OCFO(ads) → CO2(ads) + F(ads) on the Ir(100) surface / rev-vdW-DF2 (remark: the saddle is mainly another motion than the bond's breaking) / C-F distance in the transition state (breaking bond) 1.40 Å / magnitude of the transition state's imaginary frequency (rigid slab) 69 cm-1 / net Bader charge on the adsorbate in the transition state -0.59 e / zero-point correction to the forward barrier -0.04 eV